Calculated properties

- Sr2AlBiO6 (space group I4/m, No. 87): HLE16 electron effective mass 0.47 m_e
- YNi2Zn (space group R-3m): HSE06 (remark: without LO-TO splitting) highest zone-center phonon 249 cm-1
- zinc-blende CdS (space group F-43m, No. 216), -1% biaxial strain in the (110) plane: DD-PBE0 calculated band gap 2.10 eV [experiment: unstrained CdS (sphalerite, F-43m): band gap 2.4 eV]
- ordered In1.5Al0.5O3 (space group P-6m2, No. 187): DD-r2SCANH calculated smallest direct gap 4.067 eV